| Formula | Space group | Case | Theory | Remark | Result |
|---|---|---|---|---|---|
| Cu2AuIn | P4/mmm, no. 123 | - | r2SCAN | - | elastic modulus C13 119.5 GPa; elastic modulus C33 144.8 GPa; elastic modulus C44 57.72 GPa; isotropic Poisson ratio (VRH) 0.372; longitudinal wave velocity of the polycrystalline aggregate 3.906 km/s; polycrystalline transverse sound velocity 1.766 km/s |
| Mn4Ni5 | I4/mmm, no. 139 | biaxial ε_∥ = -1.5%, (001) plane | r2SCAN | not the ground state | DOS within ~0.2 eV of E_F 0.620 states/eV per atom; spin polarization near the Fermi level -47.42 %; largest on-site spin moment 3.683 μB |
| Ga2STe2 | Imm2, no. 44 | - | HLE17 | - | conduction-band effective mass 0.24 m0 |
| Li2HgBr4 | Aem2, no. 39 | - | r2SCAN | - | formation energy -1.30 eV atom⁻¹ |